Computed values

Crystal; Case; Functional; Remark; Result
bare C54-TiSi2(001); "HfCl4 adsorbed on a full inhibitor layer of acetylacetone (enol) (bound by Hacac → C5H7O2* + H*; 2.6 per nm²), less one molecule per cell,, 1.57 nm² cell"; transition-state theory on optB88-vdW//r²SCAN+rVV10; "not checked against measurements; the slab has a lower form; with estimated vibrations"; "Arrhenius parameter Ea of molecular desorption at 250 °C 2.82 eV; decadic logarithm of the molecular desorption rate constant in s⁻¹ at 150 °C -15.9; decadic logarithm of the molecular desorption rate constant in s⁻¹ at 250 °C -9.5; decadic logarithm of the molecular desorption rate constant in s⁻¹ at 350 °C -5.2"
amorphous TiO2 surface bearing 4.1 OH groups per nm²; trichloro(cyclopentadienyl)hafnium adsorbed, 1.46 nm² cell; transition-state theory on rev-vdW-DF2//r²SCAN+rVV10; "not checked against measurements; one patch of a glass that a learned potential made"; "Arrhenius parameter Ea of molecular desorption at 250 °C 1.32 eV; decadic logarithm of the molecular desorption rate constant in s⁻¹ at 150 °C 3.4; decadic logarithm of the molecular desorption rate constant in s⁻¹ at 250 °C 6.4; decadic logarithm of the molecular desorption rate constant in s⁻¹ at 350 °C 8.5; decadic logarithm of the molecular desorption rate constant in s⁻¹ at 450 °C 9.9"
clean (110) surface of tungsten; "MoO2Cl2 adsorbed on a full inhibitor layer of bis(dimethylamino)dimethylsilane (bound by SiMe2(NMe2)2 → SiC4H12N* + C2H6N*; 1.3 per nm²), 1.48 nm² cell"; transition-state theory on optB88-vdW//r²SCAN+rVV10; "not checked against measurements; with estimated vibrations"; "Arrhenius parameter Ea of molecular desorption at 400 °C 2.82 eV; decadic logarithm of the molecular desorption rate constant in s⁻¹ at 250 °C -9.2; decadic logarithm of the molecular desorption rate constant in s⁻¹ at 400 °C -3.1; decadic logarithm of the molecular desorption rate constant in s⁻¹ at 550 °C 0.7"
amorphous Al2O3 surface bearing 7.2 OH groups per nm²; "MoCl5 adsorbed on a full inhibitor layer of aniline (bound by aniline + OH* → C6H6N* + H2O; 4.5 per nm²), less one molecule per cell,, 1.11 nm² cell"; transition-state theory on r²SCAN+rVV10; "not checked against measurements; one patch of a glass that a learned potential made; the adsorbed precursor has a lower state, perhaps behind a barrier; the slab has a lower form; with estimated vibrations"; "Arrhenius parameter Ea of molecular desorption at 400 °C 0.60 eV; log10(ν_des / s⁻¹) for desorption of the intact molecule at 400 °C 16.5; decadic logarithm of the molecular desorption rate constant in s⁻¹ at 250 °C 10.7; decadic logarithm of the molecular desorption rate constant in s⁻¹ at 400 °C 12.0; decadic logarithm of the molecular desorption rate constant in s⁻¹ at 550 °C 12.8"
amorphous HfO2 surface bearing 6.7 OH groups per nm²; benzoic acid adsorbed, 1.19 nm² cell; transition-state theory on optB88-vdW//r²SCAN+rVV10; "not checked against measurements; one patch of a glass that a learned potential made"; "Arrhenius parameter Ea of molecular desorption at 250 °C 1.67 eV; decadic logarithm of the molecular desorption rate constant in s⁻¹ at 150 °C -1.3; decadic logarithm of the molecular desorption rate constant in s⁻¹ at 250 °C 2.5; decadic logarithm of the molecular desorption rate constant in s⁻¹ at 350 °C 5.1; decadic logarithm of the molecular desorption rate constant in s⁻¹ at 450 °C 6.9"
amorphous SiO2 surface bearing 4.1 OH groups per nm²; "Mo(CO)6 adsorbed on a full inhibitor layer of acetic acid (bound by AcOH + OH* → C2H3O2* + H2O; 3.4 per nm²), 1.45 nm² cell"; transition-state theory on rev-vdW-DF2//r²SCAN+rVV10; "not checked against measurements; one patch of a glass that a learned potential made; the slab has a lower form; with estimated vibrations"; "Arrhenius parameter Ea of molecular desorption at 250 °C 0.44 eV; decadic logarithm of the molecular desorption rate constant in s⁻¹ at 150 °C 11.2; decadic logarithm of the molecular desorption rate constant in s⁻¹ at 250 °C 12.2; decadic logarithm of the molecular desorption rate constant in s⁻¹ at 350 °C 12.9"
bare Ru(0001); (ethylcyclopentadienyl)(pyrrolyl)ruthenium adsorbed, 1.01 nm² cell; transition-state theory on r²SCAN+rVV10; "crowded by its periodic images; the adsorbed molecule has a nearly broken bond"; "Arrhenius parameter Ea of molecular desorption at 250 °C 4.34 eV; log10(ν_des / s⁻¹) for desorption of the intact molecule at 250 °C 18.6; decadic logarithm of the molecular desorption rate constant in s⁻¹ at 150 °C -33.1; decadic logarithm of the molecular desorption rate constant in s⁻¹ at 250 °C -23.2; decadic logarithm of the molecular desorption rate constant in s⁻¹ at 350 °C -16.5; decadic logarithm of the molecular desorption rate constant in s⁻¹ at 450 °C -11.7"
a-Si3N4 surface bearing 4.3 NH2 groups and 4.3 NH groups per nm²; "Mo(CO)6 adsorbed on a full inhibitor layer of pivalic acid (bound by tBuCOOH + NH2* → C5H9O2* + NH3; 3.4 per nm²), less one molecule per cell,, 1.16 nm² cell"; transition-state theory on optB88-vdW//r²SCAN+rVV10; "not checked against measurements; one patch of a glass that a learned potential made; the slab has a lower form; with estimated vibrations"; "Arrhenius parameter Ea of molecular desorption at 250 °C 0.70 eV; decadic logarithm of the molecular desorption rate constant in s⁻¹ at 150 °C 8.1; decadic logarithm of the molecular desorption rate constant in s⁻¹ at 250 °C 9.7; decadic logarithm of the molecular desorption rate constant in s⁻¹ at 350 °C 10.8"
Co(0001) with 1 ML of H in fcc hollow sites; (dimethylamino)trimethylsilane adsorbed, 0.84 nm² cell; transition-state theory on optB88-vdW//r²SCAN+rVV10; "not checked against measurements; another reaction may be faster"; "Arrhenius parameter Ea of molecular desorption at 250 °C 0.67 eV; decadic logarithm of the molecular desorption rate constant in s⁻¹ at 150 °C 8.8; decadic logarithm of the molecular desorption rate constant in s⁻¹ at 250 °C 10.3; decadic logarithm of the molecular desorption rate constant in s⁻¹ at 350 °C 11.3; decadic logarithm of the molecular desorption rate constant in s⁻¹ at 450 °C 12.0"
clean (110) surface of molybdenum; p-toluidine adsorbed, 1.12 nm² cell; transition-state theory on rev-vdW-DF2//r²SCAN+rVV10; this method missed its lab check on desorption; "Arrhenius parameter Ea of molecular desorption at 250 °C 3.25 eV; decadic logarithm of the molecular desorption rate constant in s⁻¹ at 150 °C -18.7; decadic logarithm of the molecular desorption rate constant in s⁻¹ at 250 °C -11.2; decadic logarithm of the molecular desorption rate constant in s⁻¹ at 350 °C -6.2; decadic logarithm of the molecular desorption rate constant in s⁻¹ at 450 °C -2.7"
OH-covered Cu2O(100) (5.6 bridging OH per nm²), a model for native Cu oxide; (cyclopentadienyl)trimethoxohafnium adsorbed, 1.43 nm² cell; transition-state theory on HSE06-D3(BJ)//r²SCAN+rVV10; not checked against measurements; "Arrhenius parameter Ea of molecular desorption at 250 °C 1.22 eV; decadic logarithm of the molecular desorption rate constant in s⁻¹ at 150 °C 7.0; decadic logarithm of the molecular desorption rate constant in s⁻¹ at 250 °C 9.8; decadic logarithm of the molecular desorption rate constant in s⁻¹ at 350 °C 11.7; decadic logarithm of the molecular desorption rate constant in s⁻¹ at 450 °C 13.0"
TiN (100), bare; "(1-ethyl-1,4-cyclohexadiene)(ethylbenzene)ruthenium adsorbed on a full inhibitor layer of aniline (bound by aniline → C6H6N* + ½ H2; 4.5 per nm²), less one molecule per cell,, 1.78 nm² cell"; transition-state theory on r²SCAN+rVV10; "not checked against measurements; its electronic state is in doubt; with estimated vibrations"; "Arrhenius parameter Ea of molecular desorption at 250 °C 0.75 eV; log10(ν_des / s⁻¹) for desorption of the intact molecule at 250 °C 19.1; decadic logarithm of the molecular desorption rate constant in s⁻¹ at 150 °C 10.2; decadic logarithm of the molecular desorption rate constant in s⁻¹ at 250 °C 11.9; decadic logarithm of the molecular desorption rate constant in s⁻¹ at 350 °C 13.0"